DFT results

one-shot HSE06 on r2SCAN+rVV10 orbitals and geometries run on a free-standing (101) film of 8 cation layers cut from polar orthorhombic (Pca21) ZrO2, polar axis c, bare (remark: not checked against measurements; it may have no barrier to the lower form; only metastable; the k-mesh can miss a band edge) finished: bulk-based EA of the positively polarized surface = 1.09 eV, χ (bulk CBM, P⁻ surface) = 2.77 eV
one-shot HSE06 on r2SCAN+rVV10 orbitals and geometries run on self-supporting (110)-cut sheet of tetragonal anatase (I41/amd) TiO2 made up of 10 layers of cations, pristine surface (remark: not checked against measurements; one-shot gaps come out too wide in this compound; the k-mesh can miss a band edge) finished: average bulk-based EA of the two surfaces = 3.91 eV
one-shot HSE06 on r2SCAN+rVV10 orbitals and geometries run on a free-standing (100) film of 6 cation layers cut from monoclinic (P21/c) HfO2, with 1 × (O added as a peroxide) on each face per 27 Å² cell (remark: not checked against measurements; the k-mesh can miss a band edge) finished: EA (bulk band edge, higher-vacuum-level surface) = 4.03 eV, electron affinity from the bulk CBM at the surface with the lower vacuum level = 3.11 eV
r2SCAN+rVV10 run on vacuum-separated Hf0.5Zr0.5O2 (001) slab containing 6 cation planes and constructed from the non-centrosymmetric orthorhombic structure (space group Pca2_1), polar axis along c, alternating Hf/Zr layers, 2 OH⁻ added to the positive face and 2 H⁺ to the negative face per 1×2 cell (53 Å²) (remark: not checked against measurements; sensitive to the arrangement of H; the k-mesh can miss a band edge) finished: bulk-based EA of the positively polarized surface = 2.20 eV, χ (bulk CBM, P⁻ surface) = 1.24 eV
one-shot HSE06 on r2SCAN+rVV10 orbitals and geometries run on a free-standing (100) film of 4 cation layers cut from rock salt (Fm-3m) MgO, bare (remark: not checked against measurements; the k-mesh can miss a band edge) finished: average bulk-based EA of the two surfaces = -0.36 eV
r2SCAN+rVV10 run on a free-standing (100) film of 6 cation layers cut from θ (C2/m) Al2O3, indexed on a 11.8 × 2.9 × 5.6 Å cell, 2×1 cell, with 1 × (O replaced by 2 F) on each face per 33 Å² cell (remark: not checked against measurements; the k-mesh can miss a band edge) finished: average bulk-based EA of the two surfaces = 3.84 eV